Calculated properties

r2SCAN+rVV10 gives a top Ga atom (originally bonded to 3 F and 2 O) carrying 1 en (en = ethylenediamine) on fluorinated β-Ga2O3(010), with 11.6 F per nm² (1.37 nm² cell) (remark: the surface is metastable, as it has a lower form) a Bader charge of the Ga atom of 2.05 e, a combined Bader charge of the ligands of 0.37 e, an outward displacement of the Ga atom of 0.15 Å, a minimum Ga-surface bond length of 1.86 Å and a residual coordination number of the Ga atom to the surface of 5.
r2SCAN+rVV10 gives a top Ga atom (originally bonded to 5 F) carrying 1 NH2 (the surface has 1 F fewer) on GaF3(01-12), fivefold site (2.01 nm² slab cell) a Bader charge of the Ga atom of 2.10 e, a combined Bader charge of the ligands of -0.41 e, an outward displacement of the Ga atom of 0.07 Å, a minimum Ga-surface bond length of 1.84 Å and a residual coordination number of the Ga atom to the surface of 4.